Simulation summary

Calculations on the aqueous cleavage of the Si-O bond of Si-OH at a corner of the cube Si8O12, whose other corners bear H (a cluster model of SiO2) by H3PO4 (3 extra explicit H2O, [etchant] = 1 M, associative pathway) with ωB97M-V/C-PCM//B3LYP-D4 (remark: this method missed its lab check; a structure keeps a stray imaginary mode; the vibrations don't confirm a saddle) yield an activation free energy at 25 °C (largest rise from the reactants or any earlier minimum) of 84.3 kJ mol⁻¹ and a per-bond log10 TST rate (rate in s⁻¹) for 1 M etchant at T = 25 °C of -2.0.